a Si dangling bond (backed by two C and one O) with added H near the interface of SiO2 on 3C-SiC(001) (0.8 Å into the 3C-SiC from interface 2) was studied in DFT (r2SCAN) (remark: one site in one model; shallow levels aren't counted; a lower structure may be missing), where its stable charge across the gap of 3C-SiC equals 0.00 e.